Calculated properties

r²SCAN run on CaAl2P2 (P63/mmc) finished: cell volume per atom = 21.3 Å³/atom